crystal & system & functional & restoring force on OH at 6.15 fs [eV/Å] & restoring force on OH at 13.55 fs [eV/Å] & restoring force on OH at 22.46 fs [eV/Å] & restoring force on OH at 35.96 fs [eV/Å] & restoring force on OH at 50.96 fs [eV/Å] & restoring force on OH at 70.46 fs [eV/Å] \\
\hline
α-cristobalite SiO2(101) with 4.9 single silanols per nm² & recoil ejection of OH from the surface, OH with 1 O-Si bond to the surface given 7.357 eV of translational energy straight out along the normal, its O starting 0.18 Å under the highest atom, single run in a 1.63 nm² cell at 0 K & r2SCAN molecular dynamics & 4.60 & 3.81 & 2.30 & 0.98 & 0.52 & 0.24 \\